Computed values

Q: What does rev-vdW-DF2 give for CoCl adsorbed on the H-precovered (6.6 nm⁻²), Al/Co-terminated CoAl(110) surface (surface cell area 0.91 nm²)?
A: The shortest adsorbate-surface Co-Co bond length is 2.25 angstrom, the closest Co(ads)–Al(surf) contact is 2.58 angstrom and the Co–Cl bond length in the adsorbate is 2.09 angstrom.